Within r²SCAN, Sr4CoFeN4 (P21/m) is found to have a theoretical band gap of 0.20 eV.